| formula | symmetry | method | volume [Å³/atom] |
|---|---|---|---|
| Cd1 Cu1 P4 Si2 | I4̄ | r2SCAN+D3(BJ) | 19.1 |
| Ga2 Hf1 Mo2 | P4/mbm | PET-MAD-S 1.6 (machine-learned potential) | 16.2 |
| La2 O2 S1 Se1 | Cmc2₁ | SevenNet-l3i5 (machine-learned potential) | 20.3 |
| Bi1 In2 Sb1 Te6 | Pm | r2SCAN+D4 | 33.0 |